DFT results

r2SCAN+rVV10 predicts that a surface O atom (bonded to Si, and to Mo of the adsorbate; 0.3 Å below the adsorbate-free surface's top heavy atom) beside the adsorbed product of the step O-MoCl4* + MeOH → O-MoCl3(OMe)* + HCl (earlier: MoCl5 binds at O-H and loses Cl as HCl) on α-cristobalite SiO2(101) with 4.9 single silanols per nm² (coverage 0.61 per nm²) (remark: the product may have lower forms) has a bond length d(O-Si) of 1.65 Å and an O–Mo(ads) bond length of 1.87 Å.